Computed values

Crystal; Symmetry; Method; Plasma energy (a) [eV]; Plasma energy (c) [eV]
InNiTh; No. 189; DFT-r2SCAN; 2.5; 3.7